formula	space group	case	functional	volume [Å³/atom]
CoCuPtSc	Pmmm, orthorhombic	-	PET-OMat-S (machine-learned potential)	14
Mo₃Nb₂Ta	P2/m, monoclinic	(001)-plane biaxial strain: -1%	GGA-PBEsol	16
Ag₂BePbS₄	I4̄2m, tetragonal	-	PET-MAD-S 1.6 (machine-learned potential)	22
Cu₂HgSeSiTe₃	Cm, monoclinic	ordered Cm structure with 50% unlike-atom pairs	r2SCAN meta-GGA	27
Al₂FeIr₂MnTa₂	P4̄m2, tetragonal	-	MS0	14
Ge₃Mo₄Ti	I4/mmm, tetragonal	-	PET-OMat-S (machine-learned potential)	15
Cs₂ScSe₄Y	P3̄m1, trigonal	(112̄0)-plane biaxial strain: +1.2%	PET-MAD-S 1.6 (machine-learned potential)	31
FeGaMnV	F4̄3m, cubic	-	GGA-PBEsol	11
BaLa₂O₅Pd	P4/mbm, tetragonal	-	AM05	15
TaRh	Pnma	-	PET-MAD-S 1.6 (machine-learned potential)	16
In₂P₄SnZn	Pmm2, orthorhombic	-	r2SCAN meta-GGA	24
Ge₂SeTe	P4/mmm, tetragonal	-	r2SCAN+rVV10	24